DFT results

TaWS3Se (Pm), 2D slab, layer number N = 1 by r2SCAN+D3(BJ) → E_f -0.95 eV per atom
HfZr2Ti2N5 (I4mm), neutral Ti vacancy (site 1 of 2), 50-atom cell by r2SCAN → D(E) averaged from about 0.4 eV below to about 0.4 eV above EF 0.348 states/eV per atom
LaMnSiN (P4/nmm), Zn_Mn, substitution level 1/8 by r2SCAN → D(E) averaged from about 0.4 eV below to about 0.4 eV above EF 0.397 states/eV per atom, spin polarisation in the vicinity of the Fermi level -15.27 %, net μ_spin per cell 14.03 μB, highest spin moment of any atom 2.494 μB
Ba3CaTe4 (barium calcium telluride) (Cmmm) by r2SCAN → lattice parameter along the a axis 9.770 angstrom, unit-cell parameter b 13.81 angstrom, cell length c 4.882 angstrom
TeO3 (tellurium(VI) oxide), N_O in a sheet, substitution level 1/24 by HSE06 → calculated largest eigenvalue gap in the neighborhood of the Fermi level 3.220 eV, calculated E_LUMO − E_HOMO 3.220 eV, net μ_spin per cell 1 μB, highest spin moment of any atom 0.646 μB
V-W-Rh compound V3WRh8 (C2/m) by PBEsol (remark: doubtful: it relaxed to a cell whose proportions differ from the given one's by over 8%) → D(E) averaged from about 0.4 eV below to about 0.4 eV above EF 1.061 states/eV per atom, Hill shear modulus 116.7 GPa, Young's modulus (Voigt–Reuss–Hill average) 305.8 GPa, maximum phonon frequency at Γ (simulation cell) 297.5 cm-1, alloy formation enthalpy from the I4/mmm parent compounds WRh2 and VRh2 1.217 meV atom⁻¹, ν_VRH 0.310
Ca-Mg-Sc compound Ca3Mg4Sc (P4/mmm) by PBEsol (remark: without LO-TO splitting) → maximum zone-center phonon frequency (no LO-TO splitting) 229 cm-1
Co2Si (dicobalt silicide) (Pnma) by GAM → D(E) averaged from about 0.4 eV below to about 0.4 eV above EF 0.938 states/eV per atom, spin polarisation in the vicinity of the Fermi level -50.46 %, highest spin moment of any atom 1.018 μB